* transition structure for the gas-phase insertion reaction between SiBr4 and GeH2 to give GeH2BrSiBr3, singlet path: ωB97X-D3(BJ) modulus of the imaginary frequency ω‡ 147 cm⁻¹, sum of Hirshfeld charges on the atoms of the first reactant 0.04 e
* transition state of the gas-phase ligand exchange NiCp(NO) + AlCl3 → NiCl(NO) + AlCpCl2, singlet path, step 1 of 2: ωB97X-D3(BJ) (remark: spin-contaminated) modulus of the imaginary frequency ω‡ 56 cm⁻¹, r_Ni–Al (extra reactant–reactant bond) 2.76 Å, Mayer bond order for the additional inter-reactant Ni-Al bond 0.13, sum of Hirshfeld charges on the atoms of the first reactant 0.29 e, unsigned net spin population on reactant 1's atoms 0.01
* transition state of the gas-phase protolysis Ni(EtCp)2 + N2H4 → Ni(NH2NH)(EtCp) + EtCpH, singlet path; EtCpH: 1-ethylcyclopentadiene: ωB97X-D3(BJ) modulus of the imaginary frequency ω‡ 912 cm⁻¹, sum of Hirshfeld charges on the atoms of the first reactant 0.03 e
* transition state of the gas-phase protolysis Rh(C2H4)2Cp + CH3C(O)OH → Rh(CH3C(O)O)(C2H4)2 + CpH, singlet path: ωB97X-D3(BJ) modulus of the imaginary frequency ω‡ 1517 cm⁻¹, sum of Hirshfeld charges on the atoms of the first reactant 0.09 e
* TS of the protolysis InClI2(g) + HI(g) → InI3(g) + HCl(g), singlet path: ωB97X-D3(BJ) modulus of the imaginary frequency ω‡ 485 cm⁻¹, sum of Hirshfeld charges on the atoms of the first reactant -0.10 e
* TS of the protolysis GeCl4(g) + PH3(g) → GeCl3PH2(g) + HCl(g), singlet path: ωB97X-D3(BJ) modulus of the imaginary frequency ω‡ 966 cm⁻¹, r_Cl–P (extra reactant–reactant bond) 2.82 Å, Mayer bond order for the additional inter-reactant Cl-P bond 0.23, sum of Hirshfeld charges on the atoms of the first reactant -0.36 e
* the transition state of the gas-phase protolysis GeClI3 + HI → GeI4 + HCl, singlet path: ωB97X-D3(BJ) modulus of the imaginary frequency ω‡ 464 cm⁻¹, sum of Hirshfeld charges on the atoms of the first reactant 0.06 e
* transition state of the gas-phase protolysis WH(NH2)Cp2 + NH3 → W(NH2)2Cp2 + H2, singlet path: ωB97X-D3(BJ) modulus of the imaginary frequency ω‡ 1251 cm⁻¹, r_W–H (extra reactant–reactant bond) 1.91 Å, Mayer bond order for the additional inter-reactant W-H bond 0.24, sum of Hirshfeld charges on the atoms of the first reactant -0.03 e
* the transition state of the gas-phase protolysis Ga(CH3O)(CH3)2 + CH3OH → Ga(CH3O)2(CH3) + CH4, singlet path: ωB97X-D3(BJ) modulus of the imaginary frequency ω‡ 1389 cm⁻¹, r_Ga–H (extra reactant–reactant bond) 1.86 Å, Mayer bond order for the additional inter-reactant Ga-H bond 0.13, sum of Hirshfeld charges on the atoms of the first reactant 0.05 e
* saddle point for the gas-phase Sn(CH3)2Cl2 + Al(CH3)3 → Sn(CH3)3Cl + Al(CH3)2Cl ligand-exchange reaction, singlet path: ωB97X-D3(BJ) modulus of the imaginary frequency ω‡ 110 cm⁻¹, sum of Hirshfeld charges on the atoms of the first reactant 0.17 e
* transition state of the gas-phase ligand exchange Pt(CH3)2(cod) + SiH2Cl2 → PtH(CH3)(cod) + SiHCl2CH3, singlet path, step 2 of 2; cod: 1,5-cyclooctadiene: ωB97X-D3(BJ) modulus of the imaginary frequency ω‡ 124 cm⁻¹, r_Pt–Si (extra reactant–reactant bond) 2.32 Å, Mayer bond order for the additional inter-reactant Pt-Si bond 0.69, sum of Hirshfeld charges on the atoms of the first reactant 0.25 e
* saddle point for the gas-phase SnCl2 + SiH2Cl2 → SnHCl + SiHCl3 ligand-exchange reaction, singlet path: ωB97X-D3(BJ) modulus of the imaginary frequency ω‡ 62 cm⁻¹, r_Sn–Si (extra reactant–reactant bond) 3.17 Å, Mayer bond order for the additional inter-reactant Sn-Si bond 0.17, sum of Hirshfeld charges on the atoms of the first reactant 0.13 e
* transition state of the gas-phase oxygen transfer Pt(CH3)2(CO)2 + N2O → PtO(CH3)2(CO)2 + N2, singlet path: ωB97X-D3(BJ) modulus of the imaginary frequency ω‡ 566 cm⁻¹, sum of Hirshfeld charges on the atoms of the first reactant 0.24 e
* the transition state of the gas-phase protolysis Ti(OH)Br3 + H2O → Ti(OH)2Br2 + HBr, singlet path: ωB97X-D3(BJ) modulus of the imaginary frequency ω‡ 802 cm⁻¹, sum of Hirshfeld charges on the atoms of the first reactant -0.06 e
* the transition state of the gas-phase ligand exchange PtH(CH3)2Cp + AlH3 → PtH2(CH3)Cp + AlH2(CH3), singlet path, step 2 of 2: ωB97X-D3(BJ) modulus of the imaginary frequency ω‡ 132 cm⁻¹, r_Pt–Al (extra reactant–reactant bond) 2.65 Å, Mayer bond order for the additional inter-reactant Pt-Al bond 0.32, sum of Hirshfeld charges on the atoms of the first reactant 0.12 e
* TS of the protolysis NbH2Cl3(g) + H2(g) → NbH3Cl2(g) + HCl(g), singlet path: ωB97X-D3(BJ) modulus of the imaginary frequency ω‡ 236 cm⁻¹, r_Nb–H (extra reactant–reactant bond) 2.25 Å, Mayer bond order for the additional inter-reactant Nb-H bond 0.14, sum of Hirshfeld charges on the atoms of the first reactant -0.01 e